Simulation summary

HSE06@PBE gives a sheet of GeBi₂Te₄ (-0.8% uniaxial strain in its plane, at right angles to a shortest lattice vector) a calculated lowest direct bandgap of 1.489 eV.
GW (G₀W₀@PBE) predicts that rutile hafnia has a calculated lowest direct bandgap of 5.525 eV. Experiment gives HfO2 (phase not stated) a smallest direct gap of 5.9 eV.